Calculated properties

- Sb2TeI [No. 166]: r2SCAN+rVV10 shear modulus of elasticity 13 GPa, modulus of elasticity 34 GPa
- NdPdSb [No. 194], (10-13) facet: r²SCAN work function φ 3.05 eV
- InSb3F18 [No. 165]: r²SCAN shear modulus of elasticity 11 GPa, modulus of elasticity 25 GPa
- Ce2W2Si2C [No. 12]: r²SCAN density ρ 9.09 g/cc, formation energy with respect to competing phases -28 meV atom⁻¹, atomization energy per atom 6.34 eV per atom, N(EF) 0.65 per eV per atom
- Sn4SeS3 [No. 6]: r2SCAN+rVV10 total magnetic moment per atom 0.00 μB/atom
- tetratantalum hafnium pentacarbide [No. 87], (310) facet: r²SCAN work function φ 3.39 eV
- GaAlN2 [Pna21]: r2SCAN+rVV10 total magnetic moment per atom 0.00 μB/atom
- SrB6 [Pm-3m], (100) surface: r²SCAN work function φ 3.09 eV; vs experiment: SrB6 (Pm-3m): work function 2.67 eV (Richardson constant 0.14 A/cm2K2)
- Fe3Co3Ga2 [No. 47]: r²SCAN density ρ 8.55 g/cc, formation energy with respect to competing phases 61 meV atom⁻¹, atomization energy per atom 4.39 eV per atom, N(EF) 0.36 per eV per atom
- Ti2WPd [No. 123]: r²SCAN B0 183 GPa
- Ti10Ga3Sb3 [No. 189]: r²SCAN shear modulus of elasticity 63 GPa, modulus of elasticity 162 GPa
- Tl2Ag2GeTe4 [No. 72]: r²SCAN ΔEf -0.20 eV per atom